Simulation summary

compound	space group	case	method	remark	IP [eV]
bismuth indate	#33	(1 0 0) face, 8.9 Å thin film	PBEsol+D3	-	5.98
CaC4O4	I41/amd	(110) surface, 4.9 Å film	r²SCAN	-	7.08
AsP5	-	sheet	LDA	doubtful	5.28
FeCr2Se4	#12	(0 1 0) face, 7.2 Å thin film	HSE06	-	5.48
Pb5STe4	#12	(0 1 0) face, 9.0 Å thin film	rev-vdW-DF2	-	4.60
Cu2SnBr6	#148	sheet, thickness of 2 layers	r2SCAN+D3(BJ)	-	5.97
PtS2	-	neutral S vacancy in a sheet, 36-atom cell	vdW-DF-C09	doubtful	5.93
Cd3Se2Te	#44	(0 1 0) face, 19.8 Å thin film	PBEsol	-	5.36